Calculated properties

At the r2SCAN level, a neutral N vacancy in Hf2CN (R3m) (28-atom cell, from the pure elements) (remark: doubtful) shows an E_f of 4.59 eV.

At the r2SCAN level, a (100)-oriented surface of HfTiZnGa (I-4m2) (4.1 Å film) shows an electronic density of states near the Fermi level (within about 0.2 eV) of 1.835 states/eV per atom.

According to r2SCAN, W_In in rock-salt InAs (1 in 16) has an electronic density of states near the Fermi level (within about 0.4 eV) of 0.409 states/eV per atom.

According to LDA, a (100) film of SrScIn (about 7 Å thick (on the ordered crystal's own axes)) has a WF of 3.43 eV.

At the r²SCAN+rVV10 level, a (10-10)-oriented surface of rhombohedral Ni3Se2 (6.9 Å film) shows a calculated Eg of 0.00 eV.

According to MACE-MPA-0 (machine-learned potential), VRh (P4/mmm) has a ΔEf of -0.37 eV/atom.

According to PET-OMat-S (machine-learned potential), the (110) surface of CuMoO4 (Cmcm) (4.8 Å film) has an E_surf of 0.16 J/m².

At the GW (G0W0@PBEsol) level, ordered GaSe0.5S0.5 (P2/m) shows a calculated Eg of 2.17 eV.

According to r²SCAN+rVV10, a (110)-oriented surface of W3Cr2 (P4/mmm) (6.4 Å film) has a WF of 4.98 eV.

According to M08-HX, Mn_Cu in delafossite CuGaO2 (25% Mn) has a total magnetic moment per cell of 4 Bohr magnetons and a largest atomic spin magnetic moment of 3.889 Bohr magnetons.

According to HSE06, S_O (site 3 of 3) in Na2TeO3 (P21/c) (1 in 24) has a cell parameter a of 5.009 Å, a unit cell dimension b of 10.44 Å, a cell parameter along the c axis of 6.988 Å, a mean nearest-neighbor distance dNN of the dopant site of 2.337 Å and a change in average atomic volume of 3.799 %.

At the optB88-vdW level, LaNiO3 (R-3c) shows an electronic density of states near the Fermi level (within about 0.4 eV) of 0.352 states/eV per atom.

According to PBEsol, MnRu5Al4 (P4/mmm) (remark: without LO-TO splitting) has a highest-frequency Γ mode without LO–TO splitting of 350 cm-1.

According to PET-OMat-S (machine-learned potential), MgBeGe2P4 (I-4) has a shear modulus (VRH average) of 42.12 GPa, an E_VRH of 105.5 GPa, an elastic tensor component C11 of 109.3 GPa, an elastic tensor component C12 of 51.31 GPa, an elastic tensor component C13 of 51.81 GPa and an elastic tensor component C33 of 112.7 GPa.

According to PET-OMat-S (machine-learned potential), YScZnIn (F-43m) has a minimum optical phonon frequency ω_min at the Γ point (imaginary modes negative) of 117.8 cm-1.

At the PBEsol level, a (010)-oriented surface of BaAsF (C2/m) (6.7 Å film) shows an E_surf of 0.34 J/m².

At the PBEsol level, ordered GdPd2Si0.5Ge1.5 (Amm2) shows an enthalpy of mixing ΔH_mix from the I4/mmm end members GdPd2Si2 and GdPd2Ge2 of -1.428 meV per atom, a Poisson's ratio (Voigt–Reuss–Hill average) of 0.344, an aggregate compressional wave velocity VP of 4.478 km/s, an isotropic aggregate VS of 2.186 km/s and a θD from the mean sound velocity of 280.6 K.

According to PBEsol, Fe4Rh5Zn (P4/mmm) (remark: without LO-TO splitting) has a highest-frequency Γ mode without LO–TO splitting of 257 cm-1.

At the TASK level, a (100)-oriented surface of Ba2CuN2 (I4/mmm) (6.0 Å film) shows a WF of 1.27 eV.

At the LDA level, the (100) surface of AgZn2BO4 (I-42m) (7.1 Å film) shows an E_vac − E_CBM of 6.08 eV.

At the r2SCAN level, Te_Hf in cubic Hf3N4 (I-43d) (1 in 24) shows a substitution energy E_sub of 8.76 eV.

At the TASK level, ordered AlSi0.5Ge0.5O3 (P31m) shows a hole effective mass mh* harmonically averaged over directions of 0.817 m_e.

At the r2SCAN level, a (10-11)-oriented surface of Fe3Ge2 (R-3m) (4.2 Å film) (remark: doubtful) shows a WF of 4.49 eV.

At the r2SCAN level, a (010) film of BeZnS2 (about 12 Å thick ({10-10} on the underlying hexagonal axes), with Te for the outermost S) shows a calculated smallest direct gap of 1.577 eV.

According to PBEsol+SOC, Rh_Sn in kesterite Cu2ZnSnS4 (1 in 4) has a highest atom-resolved orbital moment mL in absolute value of 0.016 Bohr magnetons.

At the r2SCAN level, neutral V_Ir in IrGaO4 (I41md) (24-atom cell, from the pure elements) shows an E_f of 8.44 eV.

At the GAM level, neutral Y_i in YPt3P (Pm) (30-atom cell, from the pure elements) (remark: doubtful: it includes the strain energy of another functional's geometry) shows an E_f of 2.25 eV.

According to r2SCAN, a (10-10)-oriented surface of Mg2Tl (P-62m) (21.1 Å film) has an electronic density of states near the Fermi level (within about 0.2 eV) of 0.332 states/eV per atom.

According to HSE06, a (101)-oriented surface of Hf5PtZn4 (P4/mmm) (12.9 Å film) has a WF of 4.03 eV.

According to LDA, Se_N in Ti2AlN MAX phase (1 in 8) has an electronic density of states near the Fermi level (within about 0.4 eV) of 0.487 states/eV per atom.

According to PBEsol, a (101)-oriented surface of Zr3Fe2Cu (P4/mmm) (8.9 Å film) has an electronic density of states near the Fermi level (within about 0.2 eV) of 0.904 states/eV per atom.

At the r2SCAN level, ordered YCdAl0.25Ga0.75 (Imm2) shows a mean atomic volume of 22.5 Å^3/atom.